tetragonal Al3Ru2 (I4/mmm), oxygen diffusing interstitially, in the slowest direction, along [001]; r2SCAN + harmonic transition-state theory (remark: not checked against measurements); log₁₀[D(100 °C)/(m² s⁻¹)] -39.3; log₁₀[D(400 °C)/(m² s⁻¹)] -24.5; log₁₀[D(800 °C)/(m² s⁻¹)] -17.6; diffusion activation energy Q (from the slope of the Arrhenius plot at 400 °C) 2.46 eV; log10 of the diffusion pre-exponential factor D0 (m²/s) at 400 °C -6.0
HfO2:Ce (Pca2₁, Ce on 6.25% of cation sites), (111) film at -2% biaxial strain, one quasi-random Hf30Ce2O64 cell, uniform polarization reversal with oxygen crossing the cation planes, through Pbcm; r2SCAN+rVV10; mean anion displacement relative to the cations 0.676 Å; effective charge of an anion over its travel -2.05 e
the aqueous cleavage of the Si-N bond of Si(NHSiH3)2(OH)-NHSiH3 (a cluster model of silicon nitride) by water (helped by H2PO4⁻), 3 further explicit waters, etchant at 1 mol/L, associative path; ωB97M-V/C-PCM//B3LYP-D4 (remark: this method missed its lab check; ωB97M-V's Si-N barriers are far below those from measured etch rates); maximum Gibbs energy rise from the reactants or any minimum to a later transition state at 25 °C 82.1 kJ mol⁻¹; log10(k_Eyring/s⁻¹) per bond at 25 °C with 1 mol/L etchant -1.6
wurtzite Al0.67Sc0.33N with substitutional Mg on 6.25% of cations, charge-compensated by N vacancies on 2.08% of the N sublattice, stress-free, one quasi-random Al29Sc16Mg3N47 cell, single domain; LDA (remark: the same calculation in r2SCAN+rVV10 missed its lab check); d33 piezoelectric coefficient 44.3 pm/V; d31 piezoelectric coefficient -15.1 pm/V; d15 piezoelectric coefficient -2.8 pm/V; d33,f piezo coefficient of a clamped thin film (c-axis direction) 19.29 pm/V
Pt (Fm-3m), free-standing 1.8 nm thick (110) film, 13 atomic layers, 300 K, current along [001]; r2SCAN on rescaled PBEsol geometries (remark: not checked against measurements); ballistic conductance per width G/W at -0.2 eV relative to the Fermi level 39.1 G₀/nm; ballistic conductance per width G/W at -0.1 eV relative to the Fermi level 41.0 G₀/nm; ballistic conductance per width G/W at +0.1 eV relative to the Fermi level 31.6 G₀/nm; ballistic conductance per width G/W at +0.2 eV relative to the Fermi level 26.5 G₀/nm
underdense amorphous InGaZnO4 of density 5.24 g/cm³, Ga atom (neighbours O at 1.86, 1.88 and 1.88 Å; H at 1.57 Å; nearest metal Zn at 2.96 Å; 1.57 Å from the defect) at an O vacancy holding one H (charge 0; as H on metal; the missing O was bonded to 2 Ga and 2 Zn; nearest metals Ga at 1.7 Å, Zn at 2.5 Å, Ga at 2.9 Å, In at 3.3 Å and Zn at 3.5 Å); r2SCAN (remark: not checked against measurements; a learned potential made the glass; this method's Ga and In couplings were 30 to 70% too small in two measured radicals; the isotropic part lacks core polarization; this form is never the stable one in HSE06); isotropic hyperfine parameter for ⁶⁹Ga 57.4 MHz; smallest-magnitude principal value of the ⁶⁹Ga hyperfine tensor 54.1 MHz; ⁶⁹Ga hyperfine principal value (intermediate in magnitude) 54.3 MHz; ⁶⁹Ga HFC tensor principal value of greatest magnitude 63.7 MHz
BPSG with an atomic ratio B:P:Si = 3:2:14 (modeled as Si28B6P4O75), one NH3 molecule, at one cell's bottleneck, in a ring of 8 Si, 3 B, 1 P and 12 O atoms, centred 2.08 Å from the nearest atom of the undisturbed glass, closest contact H to O 1.91 Å; rev-vdW-DF2 on r2SCAN+rVV10 geometries (remark: not checked against measurements; the glass is a bond-switching model; a lower path may be missing; a structure isn't fully relaxed); migration barrier from the lowest-energy site to the highest saddle point on the most favorable path through the glass 1.59 eV
otherwise H-covered InN(0001)-2×2 with N adatoms, reaction NH2* + H* → NH3(g) (recombinative desorption) at an adatom and the nearest rest atom (N-H and In-NH2), 1.30 nm² cell; HSE06-D3(BJ)//r2SCAN+rVV10 (remark: not checked against measurements); ΔE_rxn (adsorbed products, before desorption) 1.68 eV
HfO2 (polar orthorhombic Pca2₁) doped with Ca on 6.25% of the cation sublattice and charge-balanced by vacancies on 3.12% of O sites, (001) film at -2% biaxial strain, one quasi-random Hf30Ca2O62 cell, single domain, axis 1 the long one and 3 along the polarization as counted from fluorite; r2SCAN+rVV10 (remark: not checked against measurements); C44 94 GPa; C55 91 GPa; C66 129 GPa
gaseous FeS2⁻, sextet, anion of: iron disulfide; ωB97M-V//ωB97X-D3(BJ) (remark: the quartet is spin-contaminated, so the true gap may differ much); electronic energy of the quartet relative to the sextet 0.30 eV
amorphous ternary oxide containing indium and gallium in a mole ratio of 1 to 1, O atom (bonded to 1 In and 2 Ga; 2.57 Å from the defect) at interstitial H (charge -1; as a hydroxyl; nearest metals Ga at 2.4 Å, Ga at 2.5 Å, Ga at 2.5 Å, Ga at 2.8 Å and In at 2.9 Å); r2SCAN (remark: such values missed their lab check; a learned potential made the glass; it may ionize in a larger cell; metals trap two of the electrons, and in HSE06 such forms are almost never as stable as charge +1; includes a lasting rearrangement of the glass); C_Q (e²qQ/h) of ¹⁷O -3.12 MHz; EFG asymmetry parameter η 0.43
amorphous In-Ga-Zn oxide (In:Ga:Zn = 2:1:2), O atom (bonded to 1 Ga and 3 Zn; 3.01 Å from the defect) at interstitial H (charge +1; as a hydroxyl; nearest metals Ga at 2.3 Å, Ga at 2.5 Å, Zn at 2.7 Å, Ga at 3.3 Å and In at 3.3 Å); LAK on r2SCAN geometries (remark: such values missed their lab check; a learned potential made the glass; includes a lasting rearrangement of the glass); C_Q (e²qQ/h) of ¹⁷O 2.44 MHz
gaseous MnH(CO)4, name: tetracarbonylhydridomanganese; PBE0-D3(BJ)//ωB97X-D3(BJ) (remark: not checked against measurements); vertical ionization potential 8.72 eV; electron affinity (vertical) 1.93 eV; adiabatic electron affinity (AEA) 2.30 eV; anion vertical electron detachment energy (VEDE) 2.57 eV
CHCCHCC(a) → CHCCH(a) + C2(a) on the molybdenum (110) surface; harmonic transition-state theory on optB88-vdW//rev-vdW-DF2 (remark: the same calculation in rev-vdW-DF2 missed its lab check on barriers; the barrier may be too low, as DFT didn't follow the whole path); 200 °C forward rate constant, log10(k/s⁻¹) 3.2; 300 °C forward rate constant, log10(k/s⁻¹) 4.9; 400 °C forward rate constant, log10(k/s⁻¹) 6.1; log10 of the backward rate constant in site⁻¹ s⁻¹ at 300 °C and unit coverages 0.6
the reaction Mo((CH3)3CN)2(N(CH3)2)2* → Mo(CH3C(CH2)(CH3)N)((CH3)3CN)(N(CH3)2)2* + H* on Si-terminated tetragonal MoSi2(112); harmonic transition-state theory on rev-vdW-DF2 (remark: this method missed its lab check on barriers); 200 °C forward rate constant, log10(k/s⁻¹) -6.2; 300 °C forward rate constant, log10(k/s⁻¹) -2.9; 400 °C forward rate constant, log10(k/s⁻¹) -0.6; log10 of the backward rate constant in site⁻¹ s⁻¹ at 300 °C and unit coverages -6.7; log10 γ at 300 °C, γ = reaction probability per gas-surface collision -0.2
bare ZrO2(-111) slab of the monoclinic polymorph, reaction Hf(NMe2)3* → Hf(NMe2)2* + NMe2* (further dissociation; following Hf(NMe2)4 → Hf(NMe2)3* + NMe2*; the grafted Hf is bonded to three O of the surface), 1.33 nm² cell; ωB97M-V//r2SCAN+rVV10 (remark: not checked against measurements); energy barrier 1.56 eV; energy barrier of the reverse step 0.20 eV
HfO2/SiO2 stack on a (110)-oriented silicon substrate, with SiO2 next to the silicon, interface 2, the first interface of SiO2 with HfO2; r2SCAN (remark: one small model of the interface; the same calculation in HSE06 missed its lab check); valence band offset, VBM of amorphous SiO2 minus VBM of amorphous HfO2 -0.75 eV; conduction band offset, EC(a-HfO2) − EC(a-SiO2) -1.16 eV
aqueous [InCl4(H2O)2]⁻ ion, distorted octahedral, singlet; ωB97M-V/SMD//B3LYP-D4 with no outer waters; smallest In–Cl Wiberg bond index (WBI) 0.58; maximum In–Cl Wiberg bond index 0.61; Wiberg bond index between indium and the aqua ligand 0.20
atomic oxygen adsorbed as a layer on Co(0001), 0.85 nm² cell; optB88-vdW//rev-vdW-DF2 (remark: not checked against measurements); adsorbate formation energy averaged over the layer, 1.2 nm⁻², with the chemical potential set by O2(g) -2.79 eV; adsorbate formation energy averaged over the layer, 4.7 nm⁻², with the chemical potential set by O2(g) -2.80 eV; adsorbate formation energy averaged over the layer, 7.1 nm⁻², with the chemical potential set by O2(g) -2.59 eV; adsorbate formation energy averaged over the layer, 9.4 nm⁻², with the chemical potential set by O2(g) -2.44 eV; adsorbate formation energy averaged over the layer, 11.8 nm⁻², with the chemical potential set by O2(g) -2.30 eV; adsorbate formation energy averaged over the layer, 14.1 nm⁻², with the chemical potential set by O2(g) -2.14 eV
electron-attachment-induced fragmentation of vapor-phase AlHFCl into AlHF⁻ and neutral Cl; ωB97M-V//ωB97X-D3(BJ) (remark: not checked against measurements); thermochemical threshold at 0 K 3.79 eV
BBr3···SiCl3 pre-reaction complex for gas-phase abstraction leading to BBr2 + SiBrCl3, doublet; r2SCAN-D4//ωB97X-D3(BJ) (remark: not checked against measurements); enthalpy at 298 K with respect to the infinitely separated reactants -43.7 kJ mol⁻¹
diamond cubic Si, carbon interstitial (C_i), charge 0, C2v symmetry, atom: the defect's C, with 3 Si as neighbours; r2SCAN; Einstein frequency along the stiffest axis (all other atoms fixed) 863 cm^-1; middle principal Einstein frequency of the atom with the rest of the lattice held fixed 821 cm^-1; Einstein wavenumber along the softest principal axis (all other atoms fixed) 193 cm^-1
LiNbO3-type TaLiO3, arsenic atom occupying a lithium lattice site (AsLi), with the pure elements as reservoirs; rev-vdW-DF2 with HSE06 band edges (remark: not checked against measurements); energy of defect formation with the Fermi level at the gap centre 3.03 eV; stable charge state q at midgap EF 2 e
gas-phase dissociative electron attachment e⁻ + MgMe(NH2) → Mg(NH2)⁻ + CH3; PBE0-D3(BJ)//ωB97X-D3(BJ) (remark: not checked against measurements); thermochemical threshold at 0 K 1.60 eV